Compound & Symmetry & System & measured & Method & Remark & Result \\
\hline
α-Bi2O3 & P21/c & -0.8% biaxial strain in the (001) plane & unstrained Bi2O3 (P21/c): band gap 2.8 eV (approximate) & r²SCAN+D4 & - & theoretical energy gap 2.75 eV \\
NbW$_{2}$Ta$_{3}$ & P4/mmm & - & - & PBEsol & - & C$_{33}$ 328.6 GPa; C$_{44}$ 59.06 GPa; ν$_{H}$ 0.372; longitudinal wave speed c$_{L}$ in a polycrystal 4.407 km/s; aggregate shear-wave velocity V$_{S}$ 1.988 km/s; elastic-constant Debye temperature T$_{D}$ 260.3 K \\
Mg$_{2}$SeTe & P3m1 & sheared by +6.75% between the [0001] and [1$\bar{1}$00] axes & - & PBE0 & - & theoretical energy gap 3.25 eV \\
NiRhIrHf & Pmmm & - & - & PBEsol & - & formation energy from the elements -0.67 eV/atom \\
As$_{3}$PO$_{4}$F$_{4}$ & P1 & - & - & HSE06+D3(BJ) & - & m$_{e}$* 0.98 m0 \\
Si & Ia$\bar{3}$ & (110) in-plane biaxial strain of +1.5%, no out-of-plane cell relaxation & - & PBEsol & - & strain energy E$_{s}$ 5.484 meV per atom; mean in-plane stress (negative in compression) 3.222 GPa \\
Mg$_{2}$Cd$_{3}$Se$_{5}$ & R3m & sheared by +2.4% between the [1$\bar{1}$00] and [11$\bar{2}$0] axes & - & HSE06 & - & ⟨d$_{NN}$⟩ 2.612 angstrom; smallest first-neighbour distance of magnesium 2.576 angstrom; distance from magnesium to the furthest atom in its first coordination sphere 2.613 angstrom \\
Sn$_{3}$HfS$_{6}$Se$_{2}$ & C2/m & - & - & r2SCAN & - & theoretical smallest valence-to-conduction band gap at the same k-point 0.772 eV \\
Ga$_{2}$S$_{5}$ & C2/m & - & - & rVV10 & - & m$_{e}$* 0.29 m0 \\
SnHf2SiO8 & Cmmm & on the lattice of SnGe2SiO8 & - & HSE06 & - & theoretical smallest valence-to-conduction band gap at the same k-point 4.172 eV \\
AlB$_{3}$P$_{2}$As$_{2}$ & P3m1 & biaxial ε$_{∥}$ = -1%, (0001) plane & - & GFN1-xTB (tight binding) & - & average volume per atom 14.2 Å3/atom \\
PdNiCo$_{4}$Y$_{6}$ & I4/mmm & uniaxial [100] strain of +1.2% & - & HISS & - & theoretical energy gap 0.00 eV \\
stibnite Sb$_{2}$S$_{3}$ & Pnma & uniaxial [001] strain of -1% & - & HSE06+D3 & without LO-TO splitting & highest-frequency Γ mode without LO–TO splitting 360 cm^-1 \\
InTl$_{2}$Mn$_{3}$Ti$_{6}$ & Cmmm & - & - & MACE-MPA-0 (machine-learned potential) & - & aggregate shear-wave velocity V$_{S}$ 1.862 km/s; elastic-constant Debye temperature T$_{D}$ 245.2 K \\
Fe6Ir2RhAu3 & C2/m & - & - & HSE06 & - & average volume per atom 14.5 Å3/atom \\
SnF$_{3}$ & Fm$\bar{3}$m & - & - & r2SCAN & - & formation energy from the elements -2.57 eV/atom \\